First-principles data

rev-vdW-DF2 gives SiH3N(CH3)2 adsorbed on Ni-terminated δ-Ni2Si(100) (axes b < a < c) precovered with 13.4 Si per nm² (1.05 nm² cell) (remark: the surface itself rearranges) a closest N(ads)–Si(surf) contact of 2.02 Å, a longest carbon-nitrogen bond length in the adsorbate of 1.50 Å, a N–Si bond length in the adsorbate of 1.84 Å and a longest silicon-hydrogen bond length in the adsorbate of 1.49 Å.

rev-vdW-DF2 gives SiI3OCH(CH2N(CH3)2)(CH3) adsorbed on Ni/Si-terminated NiSi(010) (axes b < a < c) (remark: the surface itself rearranges) a closest N(ads)–Si(surf) contact of 2.09 Å, a closest I(ads)–Ni(surf) contact of 2.69 Å, a longest C-C bond length in the adsorbate of 1.53 Å, a longest carbon-nitrogen bond length in the adsorbate of 1.51 Å, a C–O bond length in the adsorbate of 1.44 Å and an O–Si bond length in the adsorbate of 1.63 Å.

rev-vdW-DF2 gives adsorbed NO on Si-terminated CoSi2(111) carrying 5.4 pre-adsorbed N per nm² (1.12 nm² cell) (remark: the surface itself rearranges; the layer rearranges into a higher form than its reference, and a lower one may exist; the layer has a lower arrangement that the search missed; may include a further rebuilding of the surface; the layer is metastable) a closest N(ads)–Si(surf) contact of 1.85 Å, a closest N(ads)–Co(surf) contact of 2.04 Å, a closest O(ads)–Si(surf) contact of 1.75 Å and a N–O bond length in the adsorbate of 1.47 Å.